Relaxed structures from a DFT study of these cases:
- an O vacancy with added 2 H near the interface of Al2O3 on Ge(001)
- an O vacancy near the interface of Al2O3 on Ge(001)

They can include metastable forms and reference structures, such as a clean host or a free molecule. Learned potentials proposed many of the starting structures, and made any amorphous part.

A periodic cell (Al52Ge96H6O89), relaxed in HSE06:
243
Lattice="11.3521 0 0 0 11.3521 0 0.9681 0.4424 29.8057" pbc="T T T"
O 8.524 8.737 0.069
Ge 5.013 10.554 0.443
Ge 2.054 1.95 0.509
Ge 4.387 4.227 0.473
Ge 7.465 1.412 0.692
Ge 10.59 4.871 0.742
Ge 1.067 6.539 0.813
Ge 7.462 7.444 0.824
Ge 9.872 9.703 0.865
Ge 3.341 0.308 1.889
Ge 5.966 2.931 1.91
Ge 0.298 3.024 1.917
Ge 3.074 5.734 1.949
Ge 5.836 8.79 1.991
Ge 8.841 5.849 2.101
Ge 0.231 8.468 2.07
Ge 8.77 0.057 2.185
Ge 1.749 10.111 3.214
Ge 4.465 7.242 3.331
Ge 10.284 1.542 3.381
Ge 7.332 4.4 3.365
Ge 4.629 1.592 3.492
Ge 1.759 4.3 3.456
Ge 7.338 9.996 3.543
Ge 10.182 7.225 3.62
Ge 0.359 0.119 4.77
Ge 8.798 2.961 4.77
Ge 5.927 5.841 4.779
Ge 3.077 8.671 4.754
Ge 5.98 0.127 4.901
Ge 3.159 2.942 4.897
Ge 0.313 5.738 4.86
Ge 8.768 8.642 4.973
Ge 10.217 4.343 6.239
Ge 1.696 7.23 6.234
Ge 4.515 10.042 6.224
Ge 1.734 1.505 6.266
Ge 7.417 1.556 6.269
Ge 4.553 4.417 6.258
Ge 7.337 7.192 6.293
Ge 10.251 10.095 6.253
Ge 8.798 5.764 7.647
Ge 8.836 0.144 7.691
Ge 0.288 2.932 7.65
Ge 5.971 2.976 7.665
Ge 3.123 5.823 7.67
Ge 0.271 8.629 7.665
Ge 5.923 8.644 7.665
Ge 3.143 11.444 7.671
Ge 4.559 1.522 9.089
Ge 10.244 1.559 9.11
Ge 1.712 4.353 9.077
Ge 7.394 4.379 9.079
Ge 4.524 7.244 9.095
Ge 10.203 7.177 9.085
Ge 1.705 10.047 9.056
Ge 7.37 10.056 9.077
Ge 3.114 2.91 10.514
Ge 8.807 2.978 10.496
Ge 5.969 5.816 10.451
Ge 11.636 5.752 10.51
Ge 8.757 8.591 10.485
Ge 3.088 8.651 10.491
Ge 0.343 11.49 10.472
Ge 5.995 11.492 10.539
Ge 4.583 4.376 11.83
Ge 10.234 10.053 11.775
Ge 1.698 7.209 11.9
Ge 4.489 10.079 11.899
Ge 1.707 1.496 12.008
Ge 7.431 1.594 11.956
Ge 10.23 4.323 11.964
Ge 7.331 7.183 11.958
Ge 3.105 5.704 13.225
Ge 11.569 8.65 13.233
Ge 8.919 11.459 13.237
Ge 5.963 3.032 13.338
Ge 5.831 8.62 13.307
Ge 11.587 2.862 13.445
Ge 8.791 5.748 13.356
Ge 3.187 11.479 13.453
Ge 7.29 10.185 14.482
Ge 1.812 4.256 14.708
Ge 4.481 7.064 14.744
Ge 10.121 7.321 14.696
Ge 1.634 9.957 14.716
Ge 4.517 1.743 14.831
Ge 10.296 1.285 14.944
Ge 7.503 4.285 14.899
Ge 6.45 0.664 15.829
Ge 11.71 5.866 15.794
Ge 2.747 8.236 16.04
Ge 8.508 8.753 15.964
Ge 8.384 2.256 16.136
Ge 6.327 6.121 16.105
Ge 3.66 3.586 16.309
Ge 0.631 11.407 16.391
H 1.638 1.193 16.591
O 7.234 7.637 16.692
O 1.438 7.046 16.819
H 10.995 5.194 16.991
H 6.213 11.376 17.182
O 3.493 9.083 17.346
O 9.036 9.675 17.332
O 2.732 2.618 17.524
O 6.104 3.155 17.638
O 6.09 6.002 17.918
O 8.735 2.333 17.96
O 11.735 10.715 17.982
O 6.208 9.486 18.548
Al 5.641 4.472 18.637
Al 1.073 6.708 18.586
Al 6.619 7.672 18.594
Al 4.458 9.139 18.726
H 5.056 1.168 18.751
Al 1.762 3.238 18.758
O 1.856 5.1 18.818
Al 7.092 2.361 18.858
O 11.38 3.094 19.05
Al 8.755 9.461 19.022
O 5.89 1.044 19.211
O 10.794 6.198 19.331
O 1.484 8.208 19.307
O 8.216 7.762 19.355
Al 11.92 9.685 19.369
Al 9.845 2.209 19.55
O 4.963 7.689 19.587
O 10.299 9.097 19.831
O 4.462 4.706 19.863
O 4.268 10.436 19.888
O 6.798 3.86 19.988
O 7.928 10.617 20.029
Al 6.138 10.783 19.992
Al 11.098 4.595 20.123
O 8.114 1.806 20.207
O 2.509 3.068 20.352
Al 2.781 4.922 20.391
Al 9.854 7.418 20.354
O 10.272 0.747 20.604
O 9.649 3.755 20.648
O 1.371 10.696 20.711
O 3.013 6.51 21.195
Al 3.081 10.5 21.165
Al 5.637 4.419 21.295
O 1.035 4.984 21.267
Al 4.534 7.51 21.315
Al 8.496 0.346 21.361
Al 8.16 3.18 21.409
Al 11.623 0.434 21.669
O 5.663 6.143 21.702
O 8.782 6.947 21.788
O 11.162 7.351 21.75
O 6.259 11.356 21.811
Al 1.402 6.599 21.948
Al 2.72 2.388 21.967
O 3.527 8.996 22.035
O 3.452 0.67 22.052
O 4.555 3.293 22.13
O 6.279 8.498 22.067
Al 7.09 6.957 22.3
O 0.972 1.882 22.362
O 7.198 4.25 22.417
O 8.585 1.766 22.493
O 8.513 10.369 22.692
Al 4.985 0.584 22.968
Al 10.016 7.083 23.077
Al 6.784 9.85 23.086
O 11.287 10.881 23.166
O 2.578 3.23 23.577
O 1.692 6.679 23.611
Al 3.881 9.087 23.789
O 5.154 10.385 23.827
Al 4.304 3.425 23.889
O 7.425 6.442 23.965
Al 9.772 10.258 23.992
Al 0.875 2.674 24.09
Al 8.82 1.862 24.201
Al 7.108 4.59 24.168
O 10.359 5.772 24.244
O 9.984 8.451 24.175
O 4.883 1.779 24.272
O 10.271 2.876 24.392
O 4.457 7.596 24.365
O 7.364 2.775 24.613
O 5.295 4.777 24.555
O 2.601 10.025 24.647
Al 1.052 10.911 24.584
Al 12.099 5.912 24.747
O 7.142 9.107 24.821
O 9.028 11.614 24.958
O 1.298 1.226 25.088
O 0.823 4.224 25.197
Al 9.927 4.365 25.396
Al 7.644 7.469 25.387
Al 4.885 6.351 25.452
O 11.196 10.06 25.573
O 8.153 4.708 25.713
Al 10.703 8.251 25.945
Al 5.186 1.437 26.031
O 12.003 6.981 26.148
O 6.591 11.717 26.157
Al 6.433 9.968 26.262
Al 7.297 3.225 26.367
O 9.041 7.635 26.421
Al 3.246 10.151 26.379
O 3.717 0.585 26.454
O 6.332 6.885 26.468
O 2.74 3.104 26.666
O 3.749 5.88 26.72
Al 8.4 11.687 26.706
Al 2.122 1.441 26.796
O 5.637 2.952 26.797
O 4.883 9.599 26.922
O 8.48 2.136 26.981
Al 0.891 3.826 26.977
O 2.761 8.501 26.957
O 10.431 4.024 27.054
O 1.688 10.96 27.22
Al 2.128 6.837 27.275
O 7.928 9.962 27.302
Al 11.26 10.568 27.437
O 11.931 2.162 27.52
O 9.987 11.739 27.55
Al 3.433 4.356 27.623
O 10.707 8.906 27.65
Al 10.128 2.26 27.789
O 1.752 5.093 27.864
Al 8.978 8.669 27.955
Al 6.388 6.819 28.279
Al 3.864 8.599 28.435
O 6.227 5.184 28.867
O 7.987 7.463 28.9
H 5.552 10.491 28.898
O 2.604 1.349 28.974
O 2.526 7.328 28.972
Al 2.124 11.031 28.993
O 5.234 7.781 29.054
H 10.975 5.042 29.174
O 11.762 10.784 29.297
O 3.941 3.768 29.361
O 3.295 9.92 29.434
O 9.614 2.569 29.456
O 7.301 0.734 29.698

A periodic cell (Al52Ge96H6O89), relaxed in HSE06:
243
Lattice="11.3521 0 0 0 11.3521 0 0.9681 0.4424 29.8057" pbc="T T T"
O 8.525 8.739 0.068
Ge 5.014 10.561 0.442
Ge 2.052 1.951 0.51
Ge 4.387 4.228 0.476
Ge 7.464 1.415 0.692
Ge 10.589 4.877 0.744
Ge 1.066 6.542 0.816
Ge 7.462 7.448 0.829
Ge 9.871 9.706 0.867
Ge 3.341 0.314 1.891
Ge 5.966 2.936 1.911
Ge 0.297 3.029 1.917
Ge 3.074 5.74 1.949
Ge 5.836 8.798 1.99
Ge 8.841 5.856 2.105
Ge 0.231 8.473 2.071
Ge 8.769 0.062 2.184
Ge 1.747 10.119 3.214
Ge 4.464 7.251 3.33
Ge 10.281 1.549 3.38
Ge 7.33 4.407 3.366
Ge 4.628 1.6 3.493
Ge 1.758 4.307 3.455
Ge 7.337 10.004 3.544
Ge 10.181 7.233 3.623
Ge 0.357 0.129 4.768
Ge 8.797 2.971 4.771
Ge 5.926 5.851 4.777
Ge 3.076 8.681 4.753
Ge 5.979 0.137 4.901
Ge 3.159 2.952 4.899
Ge 0.314 5.747 4.861
Ge 8.768 8.652 4.974
Ge 10.216 4.354 6.238
Ge 1.695 7.242 6.234
Ge 4.513 10.055 6.223
Ge 1.73 1.516 6.263
Ge 7.414 1.567 6.269
Ge 4.553 4.43 6.258
Ge 7.335 7.204 6.291
Ge 10.25 10.108 6.253
Ge 0.286 2.945 7.649
Ge 8.798 5.779 7.644
Ge 8.835 0.157 7.691
Ge 5.971 2.99 7.665
Ge 3.124 5.838 7.67
Ge 0.271 8.641 7.664
Ge 5.923 8.659 7.663
Ge 3.139 11.459 7.668
Ge 4.553 1.538 9.084
Ge 10.242 1.573 9.11
Ge 1.71 4.368 9.074
Ge 7.397 4.395 9.077
Ge 10.201 7.194 9.084
Ge 4.524 7.262 9.094
Ge 1.703 10.063 9.055
Ge 7.369 10.07 9.076
Ge 5.974 5.836 10.447
Ge 5.991 0.159 10.53
Ge 3.112 2.927 10.511
Ge 8.808 2.996 10.497
Ge 11.638 5.771 10.505
Ge 8.76 8.611 10.486
Ge 3.09 8.671 10.491
Ge 11.69 11.501 10.471
Ge 4.582 4.399 11.821
Ge 10.226 10.075 11.784
Ge 7.427 1.606 11.947
Ge 1.69 7.237 11.896
Ge 4.492 10.101 11.9
Ge 1.704 1.515 12
Ge 10.236 4.342 11.963
Ge 7.333 7.203 11.958
Ge 3.119 5.747 13.211
Ge 11.585 8.69 13.242
Ge 8.932 11.507 13.244
Ge 5.975 3.064 13.324
Ge 5.839 8.644 13.31
Ge 11.558 2.848 13.444
Ge 8.796 5.766 13.355
Ge 3.156 11.472 13.447
Ge 7.304 10.212 14.476
Ge 1.786 4.292 14.65
Ge 10.127 7.346 14.687
Ge 4.53 1.736 14.784
Ge 4.478 7.104 14.754
Ge 1.569 10.04 14.771
Ge 7.525 4.289 14.903
Ge 10.378 1.222 14.989
Ge 6.464 0.693 15.826
Ge 11.71 5.89 15.793
Ge 2.719 8.284 16.034
Ge 8.52 8.78 15.966
Ge 8.44 2.242 16.122
Ge 6.346 6.143 16.091
Ge 3.686 3.652 16.153
Ge 0.87 11.562 16.604
O 7.244 7.654 16.69
O 1.433 7.056 16.833
H 2.158 1.79 17.043
H 11.009 5.19 16.984
H 6.185 11.403 17.172
O 3.467 9.086 17.371
O 9.029 9.686 17.35
O 2.615 2.585 17.464
O 6.081 3.144 17.65
O 6.1 6.006 17.908
O 8.735 2.334 17.971
O 11.771 10.593 18.007
O 6.202 9.484 18.55
Al 5.666 4.479 18.638
Al 1.075 6.684 18.587
Al 6.626 7.675 18.588
H 5.076 1.139 18.735
Al 4.456 9.13 18.733
Al 1.715 3.27 18.793
O 1.895 5.082 18.792
Al 7.091 2.353 18.853
Al 8.773 9.453 19.035
O 11.356 3.105 19.07
O 5.897 1.031 19.218
O 10.788 6.174 19.331
O 8.22 7.753 19.358
O 1.493 8.139 19.388
Al 11.939 9.625 19.422
Al 9.823 2.199 19.56
O 4.97 7.681 19.591
O 4.475 4.698 19.855
O 10.302 9.073 19.862
O 4.269 10.429 19.896
O 6.809 3.858 19.992
O 7.932 10.6 20.04
Al 6.143 10.768 19.994
O 8.102 1.792 20.216
Al 11.063 4.594 20.159
O 2.53 3.047 20.327
Al 2.805 4.919 20.389
Al 9.845 7.397 20.359
O 10.27 0.742 20.609
O 9.635 3.74 20.679
O 1.377 10.673 20.74
O 1.053 4.974 21.24
O 3.035 6.49 21.21
Al 3.089 10.49 21.18
Al 5.641 4.413 21.297
Al 4.546 7.505 21.322
Al 8.486 0.332 21.373
Al 8.143 3.16 21.423
Al 11.621 0.425 21.674
O 5.672 6.134 21.702
O 8.779 6.929 21.794
O 11.155 7.316 21.751
O 6.266 11.348 21.816
Al 1.411 6.595 21.935
Al 2.726 2.381 21.964
O 3.532 8.984 22.043
O 3.461 0.666 22.055
O 4.542 3.298 22.124
O 6.279 8.489 22.074
Al 7.091 6.95 22.309
O 0.976 1.88 22.351
O 7.183 4.23 22.428
O 8.577 1.75 22.504
O 8.514 10.355 22.702
Al 4.992 0.576 22.973
Al 10.014 7.069 23.083
Al 6.787 9.839 23.096
O 11.285 10.88 23.173
O 2.576 3.223 23.573
O 1.689 6.666 23.601
Al 3.883 9.078 23.797
O 5.156 10.377 23.832
Al 4.301 3.422 23.889
O 7.426 6.432 23.971
Al 9.775 10.249 24.001
Al 0.876 2.667 24.09
Al 8.821 1.852 24.21
Al 7.106 4.58 24.177
O 10.359 5.76 24.248
O 9.989 8.44 24.177
O 4.888 1.778 24.27
O 10.273 2.868 24.391
O 4.46 7.586 24.368
O 7.367 2.767 24.622
O 5.292 4.77 24.559
O 2.603 10.019 24.648
Al 1.053 10.905 24.589
Al 12.101 5.904 24.744
O 7.144 9.097 24.827
O 9.03 11.605 24.965
O 1.302 1.221 25.087
O 0.826 4.216 25.196
Al 9.927 4.356 25.399
Al 7.646 7.459 25.394
Al 4.887 6.345 25.459
O 11.196 10.053 25.575
O 8.153 4.702 25.72
Al 10.707 8.243 25.949
Al 5.19 1.433 26.032
O 12.007 6.975 26.144
O 6.594 11.71 26.159
Al 6.436 9.961 26.268
Al 7.3 3.219 26.377
O 9.045 7.629 26.425
Al 3.248 10.147 26.382
O 3.72 0.581 26.451
O 6.333 6.877 26.473
O 2.743 3.101 26.666
O 3.749 5.875 26.724
Al 8.402 11.68 26.714
Al 2.126 1.438 26.799
O 5.64 2.946 26.801
O 4.884 9.593 26.921
O 8.485 2.129 26.984
Al 0.893 3.822 26.977
O 2.762 8.497 26.957
O 10.434 4.017 27.054
O 1.69 10.956 27.22
Al 2.129 6.832 27.276
O 7.931 9.956 27.306
Al 11.263 10.561 27.443
O 11.933 2.157 27.518
Al 3.432 4.353 27.628
O 9.99 11.733 27.554
O 10.712 8.898 27.653
Al 10.132 2.254 27.793
O 1.751 5.089 27.864
Al 8.983 8.664 27.962
Al 6.391 6.815 28.284
Al 3.864 8.594 28.437
O 6.227 5.181 28.868
O 7.989 7.46 28.904
H 5.551 10.499 28.897
O 2.606 1.348 28.972
O 2.527 7.325 28.972
Al 2.126 11.03 28.995
O 5.236 7.779 29.055
H 10.974 5.051 29.175
O 11.765 10.782 29.297
O 3.94 3.768 29.362
O 3.297 9.917 29.431
O 9.617 2.57 29.456
O 7.301 0.74 29.691

A periodic cell (Al52Ge96H6O89, charge -1, net moment 1 μB), relaxed in HSE06:
243
Lattice="11.3521 0 0 0 11.3521 0 0.9681 0.4424 29.8057" pbc="T T T"
O 8.533 8.754 0.073
Ge 5.015 10.584 0.443
Ge 2.048 1.969 0.524
Ge 4.383 4.243 0.488
Ge 7.473 1.436 0.682
Ge 10.588 4.899 0.742
Ge 1.067 6.562 0.807
Ge 7.466 7.472 0.835
Ge 9.875 9.723 0.871
Ge 3.346 0.336 1.896
Ge 5.972 2.952 1.911
Ge 0.295 3.056 1.922
Ge 3.07 5.763 1.951
Ge 5.838 8.822 1.992
Ge 8.844 5.878 2.108
Ge 0.238 8.492 2.071
Ge 8.771 0.085 2.183
Ge 1.75 10.142 3.216
Ge 4.463 7.276 3.33
Ge 10.279 1.576 3.381
Ge 7.331 4.429 3.366
Ge 4.633 1.621 3.499
Ge 1.756 4.334 3.462
Ge 7.338 10.029 3.547
Ge 10.187 7.256 3.625
Ge 0.357 0.157 4.763
Ge 8.797 2.995 4.776
Ge 5.927 5.876 4.774
Ge 3.079 8.707 4.759
Ge 5.982 0.16 4.911
Ge 3.162 2.977 4.899
Ge 0.315 5.774 4.872
Ge 8.773 8.678 4.975
Ge 10.214 4.38 6.246
Ge 1.696 7.273 6.243
Ge 4.513 10.08 6.235
Ge 10.252 10.143 6.249
Ge 1.728 1.543 6.261
Ge 7.415 1.595 6.278
Ge 4.554 4.458 6.257
Ge 7.338 7.226 6.288
Ge 3.132 0.137 7.674
Ge 8.839 0.185 7.696
Ge 0.288 2.97 7.653
Ge 5.969 3.021 7.668
Ge 8.795 5.805 7.652
Ge 3.129 5.865 7.673
Ge 0.272 8.685 7.663
Ge 5.93 8.679 7.664
Ge 4.544 1.575 9.086
Ge 10.244 1.601 9.118
Ge 1.712 4.397 9.075
Ge 7.392 4.42 9.09
Ge 10.198 7.241 9.071
Ge 4.534 7.284 9.098
Ge 1.703 10.095 9.073
Ge 7.372 10.093 9.078
Ge 5.974 0.176 10.513
Ge 11.691 0.189 10.493
Ge 3.112 2.966 10.528
Ge 8.805 3.017 10.506
Ge 11.64 5.823 10.478
Ge 5.974 5.862 10.468
Ge 8.76 8.638 10.496
Ge 3.107 8.699 10.492
Ge 10.23 10.1 11.797
Ge 7.396 1.614 11.93
Ge 4.58 4.435 11.855
Ge 10.233 4.415 11.924
Ge 1.712 7.255 11.885
Ge 4.49 10.132 11.914
Ge 1.703 1.557 12.028
Ge 7.331 7.235 11.98
Ge 11.616 8.701 13.224
Ge 8.858 11.489 13.229
Ge 5.955 3.049 13.327
Ge 3.114 5.785 13.256
Ge 5.839 8.687 13.337
Ge 11.581 2.979 13.408
Ge 8.804 5.793 13.36
Ge 3.18 11.524 13.474
Ge 7.294 10.202 14.573
Ge 1.84 4.313 14.724
Ge 10.176 7.37 14.668
Ge 10.263 1.386 14.819
Ge 4.53 1.763 14.844
Ge 4.497 7.142 14.796
Ge 1.618 10.026 14.758
Ge 7.526 4.26 14.859
Ge 11.74 5.932 15.82
Ge 6.441 0.693 15.893
Ge 6.359 6.061 16.041
Ge 8.556 8.714 15.98
Ge 8.384 2.263 16.14
Ge 2.741 8.305 16.148
Ge 11.646 11.31 16.342
Ge 3.609 3.529 16.371
O 7.471 7.391 16.629
H 1.308 1.022 16.812
O 1.41 7.123 16.931
H 10.991 5.247 16.988
H 6.153 11.574 17.307
O 2.553 2.541 17.446
O 9.091 9.586 17.383
O 6.285 3.212 17.541
O 3.341 9.123 17.576
O 6.007 5.96 17.838
O 8.77 2.265 17.953
H 1.825 10.018 17.95
O 6.314 9.255 18.149
O 0.873 10.142 18.126
Al 6.615 7.534 18.526
Al 5.66 4.407 18.592
Al 1.01 6.601 18.645
Al 4.659 9.176 18.691
Al 7.053 2.27 18.837
Al 1.735 3.206 18.76
O 1.877 5.052 18.776
Al 8.542 9.404 19.021
O 11.362 3.072 19.077
O 5.82 1.144 19.209
O 10.693 6.129 19.298
O 8.151 7.665 19.38
Al 9.833 2.183 19.538
O 5.044 7.711 19.601
Al 11.875 9.415 19.694
O 4.475 4.651 19.824
O 1.383 7.875 19.779
O 10.159 9.074 19.853
O 6.812 3.819 19.987
O 4.402 10.371 19.963
Al 11.054 4.567 20.14
O 7.76 10.561 20.09
O 8.15 1.753 20.201
Al 6.049 11.156 20.187
Al 9.738 7.359 20.34
O 2.49 3.06 20.356
Al 2.797 4.907 20.375
O 10.303 0.672 20.578
O 9.637 3.714 20.68
O 1.384 10.576 20.838
O 1.026 5.07 21.181
O 3.1 6.442 21.229
Al 3.139 10.46 21.189
Al 5.634 4.378 21.265
Al 4.572 7.484 21.303
Al 8.55 11.654 21.346
Al 8.131 3.136 21.388
Al 11.633 0.41 21.691
O 5.685 6.1 21.686
Al 1.387 6.775 21.714
O 11.051 7.386 21.693
O 8.728 6.892 21.818
Al 2.74 2.38 21.957
O 6.236 11.434 21.978
O 3.451 0.644 22.079
O 4.541 3.276 22.138
O 3.522 8.951 22.053
O 6.236 8.47 22.151
Al 7.06 6.935 22.334
O 0.978 1.867 22.354
O 7.179 4.186 22.43
O 8.623 1.726 22.484
O 8.503 10.339 22.693
Al 4.928 0.572 23.088
Al 10.007 7.082 23.06
Al 6.76 9.849 23.117
O 11.26 10.883 23.189
O 1.55 6.813 23.441
O 2.565 3.228 23.565
Al 3.847 9.037 23.806
Al 4.284 3.432 23.892
O 5.112 10.349 23.896
O 7.375 6.417 24
Al 9.749 10.241 23.998
Al 0.872 2.674 24.073
Al 8.828 1.846 24.189
Al 7.099 4.557 24.165
O 10.345 5.77 24.226
O 9.965 8.439 24.184
O 4.841 1.798 24.341
O 10.282 2.867 24.393
O 4.408 7.559 24.422
O 7.365 2.739 24.625
O 5.289 4.753 24.583
Al 12.114 5.948 24.633
Al 1.039 10.904 24.593
O 2.586 10.02 24.658
O 7.143 9.103 24.848
O 9.02 11.602 24.966
O 1.303 1.225 25.08
O 0.84 4.261 25.154
Al 9.937 4.377 25.371
Al 7.647 7.458 25.399
Al 4.907 6.327 25.48
O 11.192 10.047 25.584
O 8.159 4.687 25.702
Al 10.713 8.232 25.935
Al 5.188 1.451 26.086
O 12.037 6.978 26.085
O 6.587 11.715 26.186
Al 6.429 9.964 26.281
Al 7.316 3.213 26.372
O 9.049 7.619 26.43
Al 3.248 10.154 26.382
O 3.719 0.586 26.488
O 6.342 6.883 26.496
O 2.752 3.113 26.653
O 3.764 5.878 26.749
Al 8.407 11.683 26.716
Al 2.118 1.45 26.782
O 5.667 2.953 26.847
Al 0.893 3.85 26.936
O 8.494 2.128 26.996
O 10.439 4.033 27.028
O 2.757 8.51 26.961
O 4.881 9.599 26.952
O 1.684 10.969 27.222
Al 2.131 6.839 27.255
O 7.937 9.958 27.314
Al 11.264 10.55 27.439
O 11.94 2.183 27.497
Al 3.421 4.361 27.637
O 10.002 11.735 27.55
O 10.723 8.881 27.653
Al 10.143 2.266 27.779
O 1.743 5.1 27.853
Al 8.99 8.661 27.954
Al 6.391 6.83 28.302
Al 3.868 8.607 28.435
O 6.242 5.2 28.899
O 7.992 7.474 28.915
H 5.543 10.525 28.899
O 2.59 1.365 28.995
O 2.528 7.329 28.963
Al 2.126 11.043 28.992
O 5.234 7.791 29.074
H 10.974 5.067 29.174
O 11.766 10.784 29.296
O 9.634 2.582 29.449
O 3.934 3.785 29.371
O 3.291 9.926 29.436
O 7.305 0.758 29.691
